When tetragonal Cu$_{2}$In$_{3}$Al (space group P4/mmm, tetragonal) is calculated with r²SCAN, the charge-current spin polarization P$_{j}$ (majority spin positive) is 0.00 %, the smallest principal plasma frequency is 7.54 eV, the largest principal value of the plasma frequency tensor is 8.10 eV, the resistivity–MFP product is 10.2 10⁻¹⁶ Ω m², the ρ$_{0λ}$ along the optimal transport axis is 9.7 10⁻¹⁶ Ω m² and the ρλ along the worst axis is 11.1 10⁻¹⁶ Ω m².